DFT results

Ag4Cu5 (P-1, No. 2)
functional: DFT (PBEsol)
volume: 13.8 Å³/atom